SevenNet-0 (machine-learned potential) predicts that Cu$_2$Rh$_3$IrSc$_6$ [Cm, monoclinic] has a polycrystalline shear wave velocity of 1.674 km s⁻¹ and a Debye temperature (elastic) of 219.5 K.